Computed values

Cu2SOH2 [Pmn2_1] / PBEsol / density 3.768 g/cm³ / mean distance to the nearest neighbour 1.411 Å / lattice constant a 5.324 Å / mean distance from the Cu site to its 2 nearest neighbours 1.986 Å
MoO2I2 [C2/c] / r2SCAN+rVV10 / density 5.136 g/cm³ / mean distance to the nearest neighbour 2.147 Å / lattice constant a 17.23 Å / lattice constant b 3.955 Å / lattice constant c 7.417 Å / β of the conventional cell 102.4 °
Ti2Pt2InSb [I-42d] / r²SCAN / density 10.10 g/cm³ / mean distance to the nearest neighbour 2.670 Å / lattice constant a 6.185 Å / lattice constant c 12.41 Å / mean distance from the In site to its 4 nearest neighbours 2.703 Å
Ag2TeBr4I2 [I4/m] / HSE06 / density 4.556 g/cm³ / mean distance to the nearest neighbour 2.796 Å / lattice constant a 8.593 Å / lattice constant c 9.049 Å / mean distance from the Ag site to its 8 nearest neighbours 3.586 Å